First-principles data

With DFT-LDA, we obtain for a Se-on-N substitution (site 3 of 4) in Al1 N6 Sc5 in P2/m, No. 10 (1 in 12) a computed ε(lowest unoccupied) − ε(highest occupied) of 0.000 eV. Calculations on an Ag-on-Si substitution (site 1 of 2) in ordered Ge$_{0.25}$Si$_{0.75}$O$_{2}$ in Cmmm, No. 65 (1 in 6) with DFT (PBEsol) yield a computed ε(lowest unoccupied) − ε(highest occupied) of 0.000 eV. With RPBE+D3, we obtain for a Cl-on-S substitution (site 2 of 3) in C1 Na2 S1 Sr2 in P-6, No. 174 (1 in 6) (remark: doubtful: the moment doesn't fit the electron count, so bands are partly filled on this k-mesh) a computed ε(lowest unoccupied) − ε(highest occupied) of 0.000 eV. Calculations on a Br-on-Se substitution (site 3 of 3) in ordered WS$_{0.5}$Se$_{1.5}$ in P3m1, No. 156 (16.7% Br) with optB88-vdW yield a computed ε(lowest unoccupied) − ε(highest occupied) of 0.000 eV. Calculations on an In-on-Si substitution in Ge1 Mg2 O6 Si1 in R3, No. 146 (1 in 4) with B3LYP yield a computed ε(lowest unoccupied) − ε(highest occupied) of 0.000 eV, a net μ$_{spin}$ per cell of 1 μB and a maximum local spin moment of 0.094 μB. With GFN1-xTB (tight binding), we obtain for substitutional C in diamond-cubic germanium (1 in 32) a computed ε(lowest unoccupied) − ε(highest occupied) of 0.000 eV. With HSE06 hybrid DFT, we obtain for a N-on-O substitution (site 5 of 5) in Nb1 O5 V1 in Cc, No. 9 (10% N) a computed ε(lowest unoccupied) − ε(highest occupied) of 1.442 eV, a net μ$_{spin}$ per cell of 1 μB and a maximum local spin moment of 0.564 μB. With AM05, we obtain for a neutral Pt self-interstitial in vacancy-ordered double perovskite cesium platinum iodide (36-atom cell) a computed ε(lowest unoccupied) − ε(highest occupied) of 0.000 eV. Calculations on an Au-on-Ni substitution in Ni1 Ru1 Si2 in P2$_{1}$, No. 4 (under -2% of biaxial strain in the (001) plane, 1 in 8) with PW91 yield a computed ε(lowest unoccupied) − ε(highest occupied) of 0.000 eV. Calculations on Al1 As6 In5 in P1, No. 1 with DFT (PBEsol) yield a computed ε(lowest unoccupied) − ε(highest occupied) of 0.030 eV. Calculations on Mn substituting for Cd (next to 4 S) in HgCd2S2Se in P3m1 (1 in 8) with DFT (PBE) yield a computed ε(lowest unoccupied) − ε(highest occupied) of 0.000 eV. Calculations on a neutral Al-on-Sb antisite defect in Al1 Bi1 In1 Sb1 in R3m, No. 160 (28-atom cell) with DFT-LDA yield a computed ε(lowest unoccupied) − ε(highest occupied) of 0.000 eV. With PBE0, we obtain for H substituting for O in ZnCr2O4 in I41/amd (1 in 16) a computed ε(lowest unoccupied) − ε(highest occupied) of 2.098 eV, a net μ$_{spin}$ per cell of 1 μB and a maximum local spin moment of 3.422 μB. With DFT-LDA, we obtain for a P-on-Si substitution (next to 1 Si and 3 Sn) in Ge7 Si4 Sn1 in P3m1, No. 156 (6.25% P) a computed ε(lowest unoccupied) − ε(highest occupied) of 0.000 eV. With WC, we obtain for InGa2As3 in I-4m2 a computed ε(lowest unoccupied) − ε(highest occupied) of 0.037 eV. Calculations on cubic perovskite potassium nickel trifluoride with HSE06 hybrid DFT (remark: not the ground state) yield a computed ε(lowest unoccupied) − ε(highest occupied) of 5.244 eV and a maximum local spin moment of 1.828 μB. Measurements on it find an ordered moment of 2.2 μB (cubic, for Ni, 4.2 K).